First-principles data

| compound | system | theory | remark | distance between the attacked Si and the leaving N [Å] | distance of the molecule's bromine atom from the attacked silicon atom [Å] | distance of the transferred hydrogen atom from the molecule's bromine atom [Å] | leaving N–transferred H separation [Å] |
|---|---|---|---|---|---|---|---|
| a-Si4O5N2 | reaction Si-N + HBr → Si-Br + H-N of one molecule with one Si-N bond, at one 1.73 Å bond picked as typical, with the attacked Si bonded to 2 O and 2 N, and the leaving N to 3 Si at angles of 123° and 125° to the bond, at the transition state | r2SCAN+rVV10 | a learned potential made the glass; the attacked bond doesn't fully break | 1.88 | 2.81 | 1.70 | 1.21 |